Compound, Symmetry, System, Method, Remark, ¹⁷O quadrupolar coupling constant C_Q [MHz], Spin density integrated over the atom's Voronoi cell [electrons]
HfO2, Pca21, "In on Hf's site, charge +1, spin 1, about C1 symmetry, nucleus: O with 3 Hf at 2.06 to 2.15 Å, 2.73 Å from the atom with the most spin", r²SCAN on HSE06 geometries, "a lower, rearranged state exists; the electron may be partly the host's own", 0.89, 0.062